First-principles data

With PBEsol, we obtain for monoclinic YScInN3 [No. 12] (+2.25% shear strain between [010] and [001]) a calculated min. direct gap of 1.460 eV.